r²SCAN+rVV10 run on F-terminated amorphous Al₂O₃ (7.2 F nm⁻²), surface F atom (bonded to 2 Al; 0.1 Å above the adsorbate-free surface's top heavy atom) beside reacted MoF6 (turned into F6MoO (with O from the slab, on Al)), surface concentration Γ = 0.90 nm⁻² (remark: one small patch, and a learned potential made the glass; the surface is metastable, as it has a lower form; other products may be lower) finished: minimum F–Al bond length = 1.84 Å, largest bond length d(F–Al) = 1.87 Å